| compound | symmetry | system | theory | remark | electron band mass [m_0] | experiment |
|---|---|---|---|---|---|---|
| SiO2 | P6222 | - | TASK | - | 0.54 | SiO2 (amorphous): electron mass 0.5 m_e (film, tunnelling effective mass, thermally grown thin oxide, Fowler-Nordheim tunnelling) |
| SnSi2GeO8 | P-1 | - | PBE | - | 0.30 | - |
| Rb4PdPtC4 | C2/m | - | LDA | doubtful | 0.35 | - |
| ordered SnS1.5Se0.5 | Cm, #8 | two-dimensional crystal, 2-layer slab | PBE+D3(BJ) | doubtful | 0.37 | - |
| Ca2Cd2SbAsI2 | Fmm2, #42 | - | PBE | - | 0.23 | - |
| PbSiN2 | P3m1 | - | PBE+D3(BJ) | doubtful | 0.59 | - |
| ordered RbBSe2.25S0.75 | P1, #1 | - | r2SCAN | - | 1.29 | - |
| HfZrGeSiO8 | I-4 | - | PBEsol | - | 1.52 | - |
| BiSbSe2Te | R3m, #160 | - | PBE+D3(BJ) | - | 0.12 | - |
| tetradymite-type Bi2Te2Se | - | two-dimensional crystal, 2-layer slab | r2SCAN+D3(BJ) | - | 0.10 | - |
| SnBiSbTe4 | R3m, #160 | - | LDA | doubtful: the gap is so narrow that the bands may be inverted | 0.10 | - |
| Sb2Se2Te | R-3m, #166 | - | PBE+D3 | - | 0.10 | - |
| TiSn4S10 | C2/m, #12 | - | PBE+D3(BJ) | - | 1.42 | - |
| Sn2SiGeO8 | Immm | - | PBE | - | 0.18 | - |
| ordered Si0.5Ge1.5N2O | P1, #1 | - | PBE+D3 | - | 0.39 | - |
| Cs6OBrCl3 | R-3c, #167 | - | PBEsol | - | 0.38 | - |
| ordered W0.5Mo0.5Te0.75S0.25Se | Pm, #6 | - | PBE+D3(BJ) | - | 0.46 | - |
| CdCl2 | R-3m, #166 | two-dimensional crystal, 2-layer slab | vdW-DF-cx | - | 0.42 | - |
| AlBN2 | Cm, #8 | - | SCAN | - | 0.74 | - |
| AgAuHg2Te2I2 | Pmc2_1, #26 | - | PBEsol | - | 0.18 | - |
| ordered Sr1.5Ca0.5ZnN2 | Amm2, #38 | - | PW91 | - | 0.35 | - |
| BiBr3 | C2/m, #12 | - | PBEsol+D3(BJ) | - | 0.62 | - |
| ScIn2Cu3O6 | C2/m, #12 | - | r2SCAN | - | 0.62 | - |
| GeSb2STe3 | R3m, #160 | - | rev-vdW-DF2 | doubtful: the gap is so narrow that the bands may be inverted | 0.15 | - |
| ordered Sn0.75Si0.25O2 | Immm, #71 | - | PBEsol | - | 0.22 | - |
| 2H-WTe2 | - | two-dimensional crystal, 1 ML | rev-vdW-DF2 | - | 0.32 | - |
| ordered Mg0.25Cd0.25Zn0.5O | Amm2, #38 | - | PBEsol | - | 0.17 | - |
| PbHg2Zn3Se6 | Cm, #8 | - | PBE | - | 0.26 | - |
| Ti4NiPt3Si4 | P-43m, #215 | - | PBEsol | - | 1.35 | - |
| HfZrSn2S8 | Pm | - | PBE+D3(BJ) | - | 0.74 | - |
| TiSiO4 | Pmc2_1, #26 | - | rSCAN | doubtful | 2.48 | - |
| ordered NaO3I0.5Br0.5 | P2_1, #4 | - | PBEsol | doubtful | 2.39 | - |